{"compound": "a-GaZnO (Ga:Zn = 1:1)", "system": "Ga atom (bonded to 4 O; 3.84 Å from the defect) at interstitial H (charge +1; as a hydroxyl; nearest metals Ga at 2.4 Å, Zn at 2.6 Å, Ga at 3.2 Å, Zn at 3.4 Å and Zn at 3.6 Å)", "method": "HSE06 on r2SCAN geometries", "remark": "such values missed their lab check; a learned potential made the glass; includes a lasting rearrangement of the glass; the sign means little, as η is near 1", "⁷¹Ga quadrupole coupling C_Q (eQV_zz/h) [MHz]": 5.9}
{"compound": "model 4 of SiO2 on polar 4H-SiC surfaces", "system": "C atom (bonded to 1 H at 1.08 Å and 3 C at 1.64 to 1.65 Å; 0.9 Å from the defect's centre; 0.9 Å into the 4H-SiC from the interface at the Si face (0001) of 4H-SiC) at a regular C-C bond with added F (charge -1; 0.2 Å into the 4H-SiC from the interface at the Si face (0001) of 4H-SiC) in a stack", "method": "HSE06 ΔSCF", "remark": "atoms' shifts narrowly missed their lab check; one small model of the interface; the passivant doesn't stay bonded at the defect", "C 1s binding energy shift with respect to the average in the interior of defect-free 4H-SiC [eV]": 2.16}
{"compound": "threefold As with two Ga and one As neighbour, carrying a dangling bond, near the interface of Al2O3 on As-terminated GaAs(001)", "system": "1.2 Å into the GaAs from interface 1, the upper As-terminated (001) face of GaAs against Al2O3, total charge 0, reaction: As• + H2O → As-OH + H", "method": "LC-ωPBE", "remark": "one path at one site in one model; the released atom ends up bonded, not free; not checked against measurements", "ΔE‡ (forward) [eV]": 0.95, "activation energy for the reverse reaction, E_a,r [eV]": 1.20, "ΔE_rxn [eV]": -0.25}
{"compound": "3C-GaP", "system": "H–H defect pair (H_i–H_i), D_2d configuration, defect charge 0", "method": "PBEsol at r2SCAN's lattice", "length of the defect's H-H bond from a single-k-point calculation in a supercell of 64 sites [Å]": 0.779}
{"compound": "bare AlN(10-10)", "system": "etch step *AlCl + HCl(g) → *AlCl-Cl + H (on 1 N), where Cl is shared with Al (HCl splitting its H-Cl bond; once the site has reacted with 1 HCl), 0.93 nm² cell", "method": "HSE06-D3(BJ)//r2SCAN+rVV10", "remark": "not checked against measurements", "E_ads of the reactant (negative if bound) [eV]": -0.96}
{"compound": "perovskite BaTiO3 with 1 La for Ba and 1 Li for Ba in 8 formula units", "system": "lowest arrangement found, stress-free, space group P4mm, pseudocubic axes a ≤ b ≤ c", "method": "PBEsol on r2SCAN+rVV10 geometries", "remark": "this method missed its lab check", "optical relative permittivity parallel to a": 6.30, "high-frequency relative permittivity ε_∞ in the b direction": 6.30, "optical-frequency dielectric constant for E ∥ c": 5.57}
{"compound": "H interstitial in amorphous In-Ga-Mg-O (In:Ga:Mg = 1:1:1)", "system": "154-atom cell, configuration 1", "method": "r2SCAN + transition-state theory", "remark": "a learned potential made the glass; not checked against measurements", "hydrogen/deuterium diffusion coefficient ratio, D_H/D_D, at 100 °C": 2.0, "hydrogen/deuterium diffusion coefficient ratio, D_H/D_D, at 200 °C": 1.7, "hydrogen/deuterium diffusion coefficient ratio, D_H/D_D, at 300 °C": 1.5, "hydrogen/deuterium diffusion coefficient ratio, D_H/D_D, at 400 °C": 1.4}
{"compound": "adsorbate-free W(110)", "system": "surface W atom (bonded to H and 10 W, and to C of the adsorbate; level with the adsorbate-free surface's top heavy atom) beside intact adsorbed Pt(MeCp)Me3, at a coverage of 0.88/nm²", "method": "r2SCAN ΔSCF on r2SCAN+rVV10 geometries", "remark": "its lab check passed, but had no case like this; partly dissociated, with a bond stretched by over 18%; at best metastable, as a reacted form is lower", "W 4f7/2 core-level binding energy (CLBE, Fermi-level reference, aligned to one measured peak) [eV]": 31.17, "XPS chemical shift of W 4f7/2 from the substrate component [eV]": -0.22, "initial-state term of ΔE_B(W 4f7/2) relative to the substrate line [eV]": -0.09, "W 4f7/2 XPS shift due to final-state effects, measured from the substrate's own peak [eV]": -0.13}
{"compound": "Pd2Al3", "space_group": "P-3m1", "system": "unsupported (11-20) film with a thickness of 0.84 nm, made, thickness of 4 atomic planes", "method": "RPBE on rescaled r2SCAN geometries", "remark": "this method missed its lab check on elements' work functions", "WF [eV]": 4.53}
{"compound": "uncovered (10-10) surface of hexagonal wurtzite-type ZnO", "system": "ordered monolayer of the phosphonic acid C12H24F3O3P (R-PO(OH)2 → RPO3H* + H*, R = 12,12,12-trifluorododecyl, H* on a surface anion), packing density 2.98 molecules/nm², 1 per supercell", "method": "optB88-vdW on rev-vdW-DF2 geometries", "remark": "this kind of calculation missed its lab check; such changes were mostly too negative", "work function change upon coating (vacuum level shift, no band bending) [eV]": 0.09}
{"compound": "[Ce(C5H7O2)(OH)(H2O)6]²⁺(aq)", "system": "tricapped trigonal prismatic, singlet, ligand bound by 2 carbonyl O; ligand, in any protonation state: acetylacetonate", "method": "ωB97M-V/SMD//B3LYP-D4 with no outer waters", "lowest Wiberg bond order from Ce to the ligand's carbonyl O": 0.56, "highest Wiberg bond order from Ce to the ligand's carbonyl O": 0.69, "Ce–hydroxido Wiberg BO": 1.22, "lowest Ce–O(H2O) WBI": 0.28, "largest Ce–water Wiberg bond order": 0.35}
{"compound": "gas-phase addition Mo((CH3)3CN)2(N(CH3)2)2 + SiH4 → MoH(SiH3NC(CH3)3)((CH3)3CN)(N(CH3)2)2", "method": "ωB97X-D3(BJ)", "q_Hirshfeld(Mo) in the first reactant [e]": 0.76, "d(Si–H) of the reacting bond in the second reactant [Å]": 1.48, "Mayer bond order of the reacting Si-H bond in the second reactant": 0.96, "Hirshfeld charge at the Si center of the second reactant [e]": 0.29}
{"compound": "adsorbate-free Pt(111)", "system": "C atom (in C5MoO5; bonded to O and Mo) of reacted Mo(CO)6 (split into C5MoO5 (on Pt) and CO (on Pt)), at a coverage of 0.94/nm²", "method": "r2SCAN ΔSCF on r2SCAN+rVV10 geometries", "remark": "not checked against measurements; other products may be lower; a charge-transfer final state, so the main line may lie higher", "C 1s core-level shift (work function of the adsorbate-free surface added) with respect to C bound to O and Mo in gaseous molybdenum hexacarbonyl [eV]": -1.79, "final-state (screening) part of the C 1s shift (relative to C bonded to O and Mo in gaseous hexacarbonylmolybdenum, after adding the adsorbate-free surface's work function) [eV]": -2.68}
{"compound": "gaseous InH(NH2)", "system": "name: amidohydridoindium", "method": "G0W0@ωB97X-D3(BJ)//ωB97X-D3(BJ)", "remark": "not checked against measurements", "ionization energy of occupied level 7, counted from the highest, degenerate levels grouped [eV]": 15.8, "ionization energy of occupied level 8, counted from the highest, degenerate levels grouped [eV]": 24.0, "ionization energy of occupied level 9, counted from the highest, degenerate levels grouped [eV]": 24.5, "ionization energy of occupied level 10, counted from the highest, degenerate levels grouped [eV]": 25.9}
{"compound": "amorphous phase of In-Ga-Zn-O with 1:4:1 cation stoichiometry", "system": "O atom (bonded to 2 In and 2 Zn; 2.73 Å from the defect) at interstitial H (charge -1; as H on metal; nearest metals In at 1.8 Å, Ga at 2.2 Å, Ga at 2.5 Å, Ga at 2.7 Å and In at 2.8 Å)", "method": "r2SCAN", "remark": "such values missed their lab check; a learned potential made the glass; usually not the lowest form at this charge; includes a lasting rearrangement of the glass", "electric quadrupole coupling constant C_Q of the O-17 nucleus [MHz]": 2.08, "η (EFG)": 0.30}
{"compound": "a-InZnO (In:Zn = 2:1)", "system": "In atom (bonded to 5 O; to 6 O without the defect; 2.37 Å from the defect) at an O vacancy holding one H (charge +1; as H on metal; the missing O was bonded to 4 In; nearest metals In at 2.1 Å, In at 2.2 Å, In at 2.4 Å, In at 2.8 Å and Zn at 3.7 Å)", "method": "HSE06 on r2SCAN geometries", "remark": "such values missed their lab check, which had only other elements; a learned potential made the glass; the structure isn't a minimum in HSE06", "indium-115 quadrupolar coupling C_Q [MHz]": -167}